Simulation summary

DFT-HSE06 run on CsCl-type CaCd finished: DOS near E_F (about ±0.4 eV) = 0.577 states/eV per atom